First-principles data

- HfZrTi<sub>2</sub>S<sub>4</sub>Se<sub>4</sub> [No. 12]: DFT-LDA (remark: doubtful: it includes the strain energy of another functional's geometry) formation enthalpy -1.46 eV/atom
- ordered Hf<sub>0.5</sub>Zr<sub>0.5</sub>Ag<sub>2</sub> [No. 71]: MACE-MPA-0 (machine-learned potential) formation enthalpy -0.03 eV/atom
- Sr2ScO3F [P4/nmm]: DFT-LDA (remark: doubtful: it includes the strain energy of another functional's geometry) formation enthalpy -3.60 eV/atom
- CuPt [No. 51]: HSE06 hybrid DFT formation enthalpy -0.16 eV/atom